DFT results

underdense amorphous InGaZnO₄ of density 4.75 g/cm³, O atom (neighbours In at 2.05 Å (which has 3 O), In at 2.05 Å (5 O), In at 2.08 Å (4 O); 4.12 Å from the defect) at an O vacancy holding one H (charge 0; as H on metal; the missing O was bonded to 2 In and 1 Zn; nearest metals In at 2.1 Å, Zn at 2.5 Å, In at 2.5 Å, Zn at 2.6 Å and Zn at 3.7 Å) | DFT-r2SCAN (remark: not checked against measurements; a learned potential made the glass; this form is never the stable one in HSE06) | isotropic ¹⁷O hyperfine constant a_iso -57.7 MHz | ¹⁷O HFC tensor principal value of least magnitude -44.9 MHz | intermediate-magnitude principal component of the oxygen-17 hyperfine interaction -45.4 MHz | largest-magnitude ¹⁷O A-tensor principal component -83.0 MHz